Calculated properties

NaKMg2BiSb [Aem2]
functional: DFT-r2SCAN
calculated electronic band gap: 1.1 eV

Cs2AuH5 [I4mm], biaxially strained by -2% in the (001) plane
functional: HSE03
calculated electronic band gap: 2.1 eV

Cu4Si [I4/m], uniaxial strain ε = +0.5% along [110]
functional: DFT (LDA)
calculated electronic band gap: 0.0 eV

Ga4NAs3 [Cm], shear strain of +1.5% between the [010] and [100] directions
functional: DFT-PBEsol
calculated electronic band gap: 0.0 eV

Al4GeO4 [Cmc21]
functional: TASK
calculated electronic band gap: 4.5 eV

KLiCd3O4 [Cm]
functional: evGW@r²SCAN
calculated electronic band gap: 2.2 eV

ordered Zn2Sn0.5Si0.5O4 [P3m1]
functional: DFT-HSE06
calculated electronic band gap: 3.1 eV

WMo2TiSe8 [P3m1]
functional: DFT (LDA)
calculated electronic band gap: 0.0 eV

SnHg3S4 [P-43m]
functional: TASK
calculated electronic band gap: 0.9 eV

Si2C3 [C2/m], +2% [100] uniaxial strain, lateral dimensions fixed
functional: DFT-HSE06
calculated electronic band gap: 2.0 eV

PtAgO2 [P2/m]
functional: r²SCANh
calculated electronic band gap: 1.4 eV

NbTiSnS6 [P3m1]
functional: PBEsol+DMFT
calculated electronic band gap: 0.0 eV